First-principles data

alpha-cristobalite SiO2 (101) surface carrying 4.9 × 10¹⁴ single silanols/cm², band of the O-H stretch of weakly hydrogen-bonded OH bonded to Si (the higher in wavenumber of 2 such; one mode per cell) at the reacting site after the step O-SiMe3* + BCl3 → O-BCl2* + SiMe3Cl (earlier: SiMe3(NMe2) binds at O-H and loses NMe2 as HNMe2), 1.6 nm² cell
functional: r²SCAN+rVV10
remark: not checked against measurements; the product may have lower forms
out-of-plane IR intensity per cell: 46 km/mol